Zn3Al2SeS5 (Cm) by r2SCAN => high-frequency dielectric constant ε∞ (r2SCAN) 5.07
AgAlTeS (Cc) by r2SCAN => high-frequency dielectric constant ε∞ (r2SCAN) 6.54
La3BiO7 (Cmcm) by r2SCAN => high-frequency dielectric constant ε∞ (r2SCAN) 4.58
AgInTe2 (I-42d) by r2SCAN => high-frequency dielectric constant ε∞ (r2SCAN) 9.75 [observed: electronic permittivity = 11.9 (298 K)]
stannite-type Cu2ZnSiTe4 by r2SCAN => high-frequency dielectric constant ε∞ (r2SCAN) 11.14
Sr3GaN3 (P63/m) by r2SCAN => high-frequency dielectric constant ε∞ (r2SCAN) 6.07
tetragonal SiS2 by r2SCAN => high-frequency dielectric constant ε∞ (r2SCAN) 4.99
P2Te2O9 (Cc) by r2SCAN => high-frequency dielectric constant ε∞ (r2SCAN) 3.65
Mg2Cd2TeSe3 (C2) by r2SCAN => high-frequency dielectric constant ε∞ (r2SCAN) 5.41
Mg4CdTe5 (P3m1) by r2SCAN => high-frequency dielectric constant ε∞ (r2SCAN) 5.37
BaHfN2 (P4/nmm) by r2SCAN => high-frequency dielectric constant ε∞ (r2SCAN) 6.52
Ag2HgSiSe3S (Pmn21) by r2SCAN => high-frequency dielectric constant ε∞ (r2SCAN) 7.78
Rb2Sc4O7 (P-31m) by r2SCAN => high-frequency dielectric constant ε∞ (r2SCAN) 3.70
YMoN3 (Pna21) by r2SCAN => high-frequency dielectric constant ε∞ (r2SCAN) 11.33
ZnAlON (Pmc21) by r2SCAN => high-frequency dielectric constant ε∞ (r2SCAN) 4.17
ZnTiN2 (Pna21) by r2SCAN => high-frequency dielectric constant ε∞ (r2SCAN) 7.25
YWB4 (Pbam) by r2SCAN => high-frequency dielectric constant ε∞ (r2SCAN) 29.27
alpha-Bi2Ti4O11 by r2SCAN => high-frequency dielectric constant ε∞ (r2SCAN) 6.02
orthorhombic LuAlO3 by r2SCAN => high-frequency dielectric constant ε∞ (r2SCAN) 3.82
HgGa4Sb4Te (R3m) by r2SCAN => high-frequency dielectric constant ε∞ (r2SCAN) 16.83
Ti2SnO6 (P42/mnm) by r2SCAN => high-frequency dielectric constant ε∞ (r2SCAN) 5.84
NaLi3(NH2)4 (I-4) by r2SCAN => high-frequency dielectric constant ε∞ (r2SCAN) 2.53
Ac3AlSe6 (Cmc21) by r2SCAN => high-frequency dielectric constant ε∞ (r2SCAN) 5.60
Cu2CdSiSeS3 (Cm) by r2SCAN => high-frequency dielectric constant ε∞ (r2SCAN) 7.17